We ran Boltzmann equation in r²SCAN+U+rVV10 on trigonal vanadium difluoride (No. 164) (temperature: 300) and found that its avg. phonon Γ/ω (r2SCAN+U+vdW, 300 K) is 0.90 % and its wave-like tunneling fraction of the lattice thermal conductivity at room temperature from the Boltzmann transport equation with r2SCAN+U is 0.56 %.